Mg3SnSi2O8 (space group C2/m)
functional: r2SCAN meta-GGA
hole effective mass (harmonic mean over directions): 2.409 mₑ
median photon energy of the optical transitions: 9.085 eV

ZnSnS3 (space group R-3, #148)
functional: BEEF-vdW
hole effective mass (harmonic mean over directions): 0.557 mₑ

3R-CuCNS
functional: M11-L
hole effective mass (harmonic mean over directions): 0.797 mₑ

LuInO3 (space group R3c, #161), in the unit cell of LuBiO3
functional: HSE06 hybrid DFT
remark: doubtful
hole effective mass (harmonic mean over directions): 0.793 mₑ

Sr2AuAsO6 (space group C2/m, #12)
functional: r2SCAN meta-GGA
hole effective mass (harmonic mean over directions): 2.912 mₑ
Hill shear modulus: 42.94 GPa
aggregate Young's modulus Y (VRH): 115.8 GPa
VRH Poisson's ratio: 0.348
aggregate compressional wave velocity VP: 5.207 km s⁻¹

K3SF (space group Pm-3m, #221)
functional: PBEsol+D3(BJ)
hole effective mass (harmonic mean over directions): 0.917 mₑ
Hill shear modulus: 18.14 GPa
aggregate Young's modulus Y (VRH): 45.54 GPa
elastic stiffness coefficient c11: 74.78 GPa
elastic stiffness coefficient c12: 9.13 GPa

LuSbO4 (space group I41/a, #88)
functional: BEEF-vdW
remark: doubtful
hole effective mass (harmonic mean over directions): 4.430 mₑ

Cs3Tl2GaO6 (space group C2/m), -0.75% biaxial strain in the (010) plane
functional: DFT (PBEsol)
hole effective mass (harmonic mean over directions): 1.398 mₑ

Al6Te2Se3S (space group P3m1), +2% biaxial strain in the (0001) plane, other dimensions held
functional: r2SCAN+D3(BJ)
hole effective mass (harmonic mean over directions): 0.536 mₑ
strain energy: 7.404 meV per atom
⟨σ∥⟩ (tension positive): 2.197 GPa

Pb2MgSe3 (space group Immm), +3% biaxial strain in the (001) plane
functional: GLLB-SC
hole effective mass (harmonic mean over directions): 0.255 mₑ

KTlCdHfS4 (space group I222, #23)
functional: TASK
remark: doubtful
hole effective mass (harmonic mean over directions): 1.153 mₑ

Al4GaNP4 (space group Imm2, #44)
functional: TASK
hole effective mass (harmonic mean over directions): 0.440 mₑ

Ac2HfN2Te2 (space group I4/mmm, #139)
functional: r2SCAN meta-GGA
hole effective mass (harmonic mean over directions): 0.303 mₑ
median photon energy of the optical transitions: 5.003 eV

strontium nitride chloride (space group R-3m, #166), in the unit cell of Ca2NCl
functional: DFT-LDA
hole effective mass (harmonic mean over directions): 1.816 mₑ

K2TaNbO6 (space group Cm), +2% uniaxial strain along [001]
functional: WC
hole effective mass (harmonic mean over directions): 1.629 mₑ

monoclinic benzene (C6H6) (space group P21/c), +1.5% biaxial strain in the (001) plane
functional: HSE06+D3
remark: doubtful
hole effective mass (harmonic mean over directions): 2.615 mₑ

Ca4As2ClI (space group R-3m), R-3m order with 20% unlike pairs
functional: r2SCAN meta-GGA
hole effective mass (harmonic mean over directions): 0.708 mₑ
relative energy vs. the R-3m ordering with 40% heteroatomic pairs: 182.4 meV per atom

CsNaO2 (space group C2/c, #15)
functional: DFT (PBEsol)
hole effective mass (harmonic mean over directions): 2.369 mₑ

Mg2HgZnTe4 (space group P3m1, #156)
functional: WC
hole effective mass (harmonic mean over directions): 0.190 mₑ

Zr3HfO8 (space group Pmm2)
functional: DFT-LDA
remark: doubtful
hole effective mass (harmonic mean over directions): 1.583 mₑ

B2Al4As5P (space group P3m1)
functional: WC
remark: doubtful: the gap is so narrow that the bands may be inverted
hole effective mass (harmonic mean over directions): 0.229 mₑ

MgBi4O8 (space group P-1, #2)
functional: r2SCAN+D3(BJ)
hole effective mass (harmonic mean over directions): 1.171 mₑ

C18H14O2S2 (space group P-1, #2), P = 1 GPa
functional: r2SCAN+D3(BJ)
hole effective mass (harmonic mean over directions): 1.452 mₑ

beta-Si3N4 (space group P63/m), -2.4% uniaxial strain along [0001]
functional: DFT (PBEsol)
remark: doubtful
hole effective mass (harmonic mean over directions): 1.178 mₑ